{"formula": "SrSnS2 (strontium tin sulfide)", "sg": "Pmc2_1", "xc": "r2SCAN+rVV10 shifted to the HSE06 gap", "calculated onset above band gap [eV]": 0.11, "onset of direct absorption at 10 per μm [eV]": 1.96, "direct absorption at 589 nm [per μm]": 12, "efficiency of an ideal solar cell 0.5 μm thick by direct absorption [%]": 25.5}
{"formula": "Pu(IO3)4", "sg": "P4_2/n", "xc": "r2SCAN+rVV10 shifted to the HSE06 gap", "refractive index at 589 nm (across c)": 2.07, "refractive index at 589 nm (along c)": 2.16}
{"formula": "NdScO3 (neodymium scandate)", "sg": "Pnma", "xc": "r2SCAN", "elastic constant (C44) [GPa]": 89.9, "elastic constant (C55) [GPa]": 85.8, "elastic constant (C66) [GPa]": 107}
{"formula": "Cs3Mg2CdF9 (cesium magnesium cadmium fluoride)", "sg": "P-3m1", "xc": "r2SCAN", "electron effective mass [m_e]": 0.68}
{"formula": "intermetallic SrRhAl6", "sg": "P4/mmm", "xc": "r2SCAN", "calculated band gap [eV]": 0.00}
{"formula": "C26H10F2N4Se2", "sg": "P-1", "xc": "r2SCAN+rVV10", "electron effective mass [m_e]": 1.90}
{"formula": "BaPd2BiSb (barium palladium bismuth antimonide)", "sg": "P2_1/m", "xc": "HSE06", "calculated band gap with spin-orbit coupling [eV]": 0.00}
{"formula": "ThSbSe", "sg": "P4/nmm", "xc": "r2SCAN+rVV10", "resistivity times mean free path along worst axis [×10⁻¹⁶ Ω m²]": 104}